DFT-HSE06 gives C8H2Cl2N2O2 (space group Pnma) a calculated bandgap energy of 2.84 eV. r²SCAN+rVV10 gives Ga$_2$BaSe$_2$S$_2$ (space group Cccm) a centroid of the occupied Se 4p PDOS (E$_{VBM}$ = 0) of -1.70 eV, a 3p orbital population per S atom (occupied states) of 4.8 and a centroid of the occupied S 3p PDOS (E$_{VBM}$ = 0) of -1.97 eV.